We ran DFT-PBEsol on the (001) face of orthorhombic Sr2La2O5 (space group Cmce, no. 64) (film 10.2 angstroms in thickness) and found that its ionization energy is 3.93 eV.
When the (010) face of α-plumbic oxide (film 14.8 angstroms in thickness) is calculated with DFT-PBEsol, the ionization energy is 7.31 eV.